Task: estimate the DFT (PBEsol) result for tetragonal ordered BaZr0.5Ti0.5O3 (P4/mmm, no. 123).
Answer: lattice constant a 5.747 Å, lattice constant c 4.100 Å, density 6.251 g/cm³, mean distance to the nearest neighbour 2.173 Å, shortest distance from O to its first shell of neighbours 1.967 Å and longest distance from O to its first shell of neighbours 2.097 Å

Task: estimate the PBE+D3(BJ)+SOC result for an isolated sheet of indium monoselenide (remark: without LO-TO splitting).
Answer: highest zone-center phonon frequency 224 cm-1